| Formula | Method | Remark | Binding energy of the free neutral atom to the sheet (positive if bound) [eV] |
|---|---|---|---|
| isolated F adatom on a freestanding 2H-phase WS2 monolayer biaxially stretched by 2% | HSE06 hybrid DFT | not checked against measurements | 0.98 |